According to hybrid DFT (HSE06), Hg2Ta2O7 (mercury tantalum oxide) (Fd-3m, #227) has a calculated bandgap energy of 2.1 eV. As measured, Hg2Ta2O7 (Fd-3m) has a band gap of 1.8 eV. According to PBE bands corrected to HSE06 with PBE electron-phonon scattering, in energy-diffusion and device equations, a 20 um, 1.4E16/cm3 doped 3C-AlGaN2 drift region has a V_BR of 1700 V and an E_max at breakdown of 3.14 MV/cm. According to VASP (PBEsol with hybrid band edges), a solid solution of 30 mol% SnSe in SnS, Na-doped at a level of 10^19.82 cm⁻³, grown under hydrogen (10^−2.5 bar, 700 °C, anion share 1) and thermally annealed at 275 °C (remark: hydrogen from H2 or its compound with the anion, whichever gives it the lower chemical potential) has a log10 of the free hole concentration p in cm⁻³ of 19.98, a log10 of the compensating charge concentration in cm⁻³ of 15.41, a log₁₀ of the solubility C_sol in cm⁻³ of 20.52 and a supersaturation Δμ of -0.298 eV. At the DFT (r2SCAN) level, intermetallic Ir3Ga (Pm-3m, #221) shows a density of 18.86 g/cm^3, a formation energy with respect to competing phases of 170 meV atom⁻¹, an E_coh of 6.10 eV per atom and a N(E_F) of 1.16 per eV per atom. According to DFT (r2SCAN), RbAlO2 (rubidium aluminum oxide) (I-42d, #122) has a heat of formation of -2.8 eV per atom. At the DFT (r2SCAN) level, KNa2BN2 (I4/mmm) shows a magnetic moment per atom of 0.0 μ_B/atom. At the DFT (r2SCAN) level, Ag3Te2 (silver telluride) (P4/nmm, #129) shows a density of 7.33 g/cm^3, a formation energy with respect to competing phases of 65 meV atom⁻¹, an E_coh of 2.66 eV per atom and a N(E_F) of 0.43 per eV per atom. According to DFT (r2SCAN), intermetallic Ho3NiBi3 (I-4m2, #119) (remark: 4f moments left out) has a magnetic moment per atom of 0.0 μ_B/atom. According to band alignment in G0W0 (on r²SCAN's bands), the (100) facet of ZnInAlSe4 (zinc indium aluminum selenide) (I-4, #82) has a G₀W₀ ionization energy (IE) of the lowest-energy facet of 7.90 eV and an electron affinity from one-shot GW of 4.98 eV. According to DFT (r2SCAN), Pb3Mg4TiO12 (lead magnesium titanium oxide) (R3, #146) has a magnetic moment per atom of 0.0 μ_B/atom. According to DFT (r2SCAN), AcAl11SiO17N2 (Cmc21, #36) has a heat of formation of -3.1 eV per atom. According to a learned potential, on a structure that the potential relaxed and DFT didn't, Ti6VS8 (titanium vanadium sulfide) (P2/m, #10) has a V_MLIP (MLIP-relaxed geometry, not DFT-relaxed) of 15.55 Å³ per atom, a formation energy from a machine-learning potential on its own relaxed structure without DFT relaxation of -1.494 eV per atom and an energy relative to competing phases from a machine-learning potential, on a geometry optimized with the potential but not with DFT of 45 meV atom⁻¹.